DFT results

Ag2Pb2SeTeF2 (P4mm) was studied in HSE (remark: without LO-TO splitting), where its highest optical phonon frequency at Γ equals 239 cm⁻¹.
Within GGA-PBEsol, L21 Ru2VSi (at 10 GPa) (remark: not the ground state; without LO-TO splitting) is found to have a highest optical phonon frequency at Γ of 326 cm⁻¹.
Within r²SCAN, Rh9TiHf2 (P-3m1) is found to have a ΔE_f of -0.7 eV atom⁻¹.
KInS2 (R3m) was studied in MGGAC, where its calculated direct gap E_g,dir equals 3.265 eV.
Within HISS, CaGa2Se4 (calcium selenogallate) (P-42m) is found to have an electron band mass of 0.21 m₀.
Within GGA-PBEsol, Ga3AlP2Sb2 (Pmm2) is found to have an isotropic shear modulus μ (Hill approximation) of 38.15 GPa, a VRH-averaged elastic modulus E of 95.83 GPa, a Poisson's ratio (Voigt–Reuss–Hill average) of 0.256, a H_V (empirical estimate) of 5.761 GPa and a longitudinal acoustic velocity (polycrystalline average) of 5.000 km/s.
GaTiMg2 (P4/mmm) was studied in HSE, where its elastic-constant Debye temperature T_D equals 459.5 K.
Within PET-OMat-S (machine-learned potential), V3Ti2CN4 (P-6m2) (remark: without LO-TO splitting) is found to have a highest optical phonon frequency at Γ of 703 cm⁻¹.
Within DFT-LDA, AlTe (aluminium monotelluride) (R3m) is found to have a calculated band gap of 0.8 eV.
Within TM, Ga3AlBi3As (Pm) (on the lattice of Ga3AlSb3As) is found to have a calculated band gap of 0.0 eV.
AgCuCdSnSeS3 (P1) (+1.5% biaxial strain in the (010) plane) was studied in PET-MAD-S 1.6 (machine-learned potential), where its E_strain equals 2.008 meV atom⁻¹ and its average in-plane stress (σ_xx + σ_yy)/2 (tensile > 0) equals 0.942 GPa.
Within GGA-PBEsol, SrSi2 (strontium disilicide) (P63mc) is found to have an electronic DOS in a window of about ±0.2 eV centered on the Fermi energy of 0.147 states/eV per atom, an isotropic shear modulus μ (Hill approximation) of 39.23 GPa, a VRH-averaged elastic modulus E of 97.02 GPa, an elastic stiffness coefficient c11 of 119.2 GPa, an elastic stiffness coefficient c12 of 49.50 GPa and an elastic stiffness coefficient c13 of 28.47 GPa.